RPBE run on Al substituting for Si at the (113) twin boundary in C54 TiSi2, 1.4 solute atoms per nm², with a the shortest axis and c the longest (remark: not checked against measurements) finished: E_seg (best site, relative to the matching site in bulk TiSi2, negative if bound) = -0.64 eV